Computed values

Molybdenum at the tungsten position (site 2 of 4) in W₄Ge₃Si₅ (space group Cm) (1 in 12) was studied in r2SCAN+SOC, where its electronic density of states near the Fermi level (within about 0.4 eV) equals 0.140 states/eV per atom.
K₂WCl₆ (space group Fm3̄m) was studied in LAK (remark: doubtful), where its electronic density of states near the Fermi level (within about 0.4 eV) equals 0.758 states/eV per atom.
Within DFT (PBEsol), Pd substituting for Li in Au3Li (space group Pm-3m) (12.5% Pd) (remark: doubtful) is found to have an electronic density of states near the Fermi level (within about 0.4 eV) of 0.278 states/eV per atom.
Ga₄Al₄PNSb₆ (space group I4̄2m) was studied in DFT (PBEsol), where its electronic density of states near the Fermi level (within about 0.4 eV) equals 0.125 states/eV per atom and its enthalpy of mixing ΔH_mix from the P4̄m2 end members Ga₂Al₂PSb₃ and Ga₂Al₂NSb₃ equals -23.41 meV per atom.
Within r2SCAN+rVV10, a neutral Se vacancy (site 2 of 3) in NbMoSe3Te (space group P3m1) (24-atom cell) is found to have an electronic density of states near the Fermi level (within about 0.4 eV) of 0.261 states/eV per atom.
A neutral missing platinum atom (next to 2 Pt, 6 Si and 2 Ti) in TiPtSi₂ (space group Pm) (32-atom cell) was studied in DFT (PBE), where its electronic density of states near the Fermi level (within about 0.4 eV) equals 0.617 states/eV per atom.
NbAlN₂ (space group P3̄m1) (under +2.4% of biaxial strain in the (0001) plane (on the ordered crystal's own axes)) was studied in DFT (PBE), where its electronic density of states near the Fermi level (within about 0.4 eV) equals 0.281 states/eV per atom.
A neutral missing aluminum atom in CuAl₂O₄ (space group Fd3̄m) (28-atom cell) was studied in vdW-DF-cx, where its electronic density of states near the Fermi level (within about 0.4 eV) equals 0.744 states/eV per atom, its total spin moment per cell equals 0.007 Bohr magnetons and its largest local spin magnetic moment μ_spin equals 0.003 Bohr magnetons.
Within DFT (PBEsol), phosphorus at the carbon position (site 3 of 3) in Hf₆C₅ (space group C2/m) (1 in 15) is found to have an electronic density of states near the Fermi level (within about 0.4 eV) of 0.251 states/eV per atom.
Within DFT (PBEsol), bismuth at the germanium position (2-fold site) in SnSi₃C₂Ge₂ (space group Pmm2) (under +3% of biaxial strain in the (001) plane (on the ordered crystal's own axes), 12.5% Bi) is found to have an electronic density of states near the Fermi level (within about 0.4 eV) of 0.223 states/eV per atom.
A neutral missing silicon atom (site 3 of 4) in Si₇C (space group P4̄m2) (32-atom cell) was studied in LAK, where its electronic density of states near the Fermi level (within about 0.4 eV) equals 0.167 states/eV per atom.
Within DFT (PBE), hafnium at the indium position in B1 InN (1 in 16) is found to have an electronic density of states near the Fermi level (within about 0.4 eV) of 0.058 states/eV per atom.
Ni substituting for Co in C15 TaCo2 (space group Fd-3m) (1 in 16) was studied in DFT (PBE), where its electronic density of states near the Fermi level (within about 0.4 eV) equals 1.427 states/eV per atom, its electron spin polarization in an energy window around EF equals -11.29 %, its total spin moment per cell equals 4.247 Bohr magnetons and its largest local spin magnetic moment μ_spin equals 0.341 Bohr magnetons.
Ti₄InAlC₂ (space group P6̄m2) (under -1.5% of biaxial strain in the (0001) plane) was studied in DFT-LDA, where its electronic density of states near the Fermi level (within about 0.4 eV) equals 0.404 states/eV per atom.
Within DFT-LDA, Hf₃Zr₃C₂N₄ (space group Pm) is found to have an electronic density of states near the Fermi level (within about 0.4 eV) of 0.274 states/eV per atom.
Within DFT (PBE), gallium at the silicon position in Mo₃Si (space group Fm3̄m) (1 in 8) is found to have an electronic density of states near the Fermi level (within about 0.4 eV) of 0.756 states/eV per atom.
Within DFT (PBE), arsenic at the germanium position (site 4 of 7) in SnGe₇Si₂ (space group Cm) (1 in 21) is found to have an electronic density of states near the Fermi level (within about 0.4 eV) of 0.155 states/eV per atom.
Within r2SCAN meta-GGA, chlorine at the selenium position (4-fold site) in monoclinic Ni₃Se₄ (1 in 16) is found to have an electronic density of states near the Fermi level (within about 0.4 eV) of 0.618 states/eV per atom.
A neutral missing palladium atom in NaPd₃O₄ (space group Pm3̄n) (32-atom cell) was studied in r2SCAN meta-GGA (remark: doubtful), where its electronic density of states near the Fermi level (within about 0.4 eV) equals 0.584 states/eV per atom.
Within revTPSS, bismuth at the titanium position (site 2 of 2) in TaTi₂Si₃C₆ (space group P3m1) (1 in 6) (remark: doubtful: the average over energy may be far from the value at the Fermi level itself, and can even change the other way) is found to have an electronic density of states near the Fermi level (within about 0.4 eV) of 0.201 states/eV per atom.
A neutral missing arsenic atom (site 2 of 2) in Pd₂As (space group P31m) (27-atom cell) was studied in r2SCAN meta-GGA, where its electronic density of states near the Fermi level (within about 0.4 eV) equals 0.409 states/eV per atom.
A neutral missing aluminum atom (next to 8 Al, 2 Ta, 1 Ti and 1 W) in TiWTa₄Al₁₈ (space group Cmmm) (48-atom cell) was studied in DFT (PBEsol), where its electronic density of states near the Fermi level (within about 0.4 eV) equals 0.281 states/eV per atom.
Within r2SCAN+rVV10, HfNbN₂ (space group P6̄m2) is found to have an electronic density of states near the Fermi level (within about 0.4 eV) of 0.352 states/eV per atom.
A neutral hydrogen interstitial in Ti₂CSn MAX phase (32-atom cell) was studied in DFT-LDA, where its electronic density of states near the Fermi level (within about 0.4 eV) equals 0.468 states/eV per atom.